Simulation summary

compound; space group; system; theory; result
F6MnNa2; P-31m; spins alternating (11-20) planes; G0W0+BSE; "ground-state direct-exciton binding energy 5.226 eV; optical gap (lowest bright exciton) 5.191 eV"
CaCdNb4O12; C2/m; -1.5% uniaxial strain along [010]; HSE06+BSE; "ground-state direct-exciton binding energy 0.525 eV; optical gap (lowest bright exciton) 4.398 eV; refractive index at 589 nm including excitonic effects 2.308"